According to DFT (r2SCAN), Hf2Pd on Si(001) has an interfacial energy γ of 0.16 J/m². At the DFT (r2SCAN) level, a Pd₂Ga/ZnSe(001) stack shows an interfacial energy γ of 1.05 J/m². According to DFT (r2SCAN), a C₄₉-TiSi₂/Si(100) stack, with interfacial Sc has an interfacial energy γ of 1.16 J/m². According to DFT (r2SCAN), a NiSb₂/diamond(110) stack has an interfacial energy γ of 4.28 J/m². At the DFT (r2SCAN) level, a LaSn₃/diamond(100) stack shows an interfacial energy γ of 3.76 J/m². At the DFT (r2SCAN) level, Y3Au2 on Ge(110) shows an interfacial energy γ of -0.85 J/m². According to DFT (r2SCAN), a Cr₃Ga/AlN(0001̄) stack has an interfacial energy γ of 2.72 J/m². According to DFT (r2SCAN), RhBi2 on O-terminated diamond(001) has an interfacial energy γ of -1.09 J/m². At the DFT (r2SCAN) level, a Ca/InGaP₂(001) stack shows an interfacial energy γ of -3.22 J/m². At the DFT (r2SCAN) level, a ScNi₂Ga/ZnO(0001̄) stack shows an interfacial energy γ of -2.66 J/m². At the DFT (r2SCAN) level, a Sc₃Si₅/AlN(0001̄) stack shows an interfacial energy γ of 1.41 J/m². At the DFT (r2SCAN) level, a Rh₂Sn/3C-SiC(110) stack shows an interfacial energy γ of 1.20 J/m². At the DFT (r2SCAN) level, an YGa/AlGaAs₂(110) stack shows an interfacial energy γ of -0.48 J/m². At the DFT (r2SCAN) level, V2Ga5 on Ge(001) shows an interfacial energy γ of 0.98 J/m². According to DFT (r2SCAN), a GdB₆/In₂AsP(001) stack has an interfacial energy γ of 0.31 J/m². At the DFT (r2SCAN) level, a TaAl₃/6H-SiC(0001̄) stack shows an interfacial energy γ of 1.68 J/m².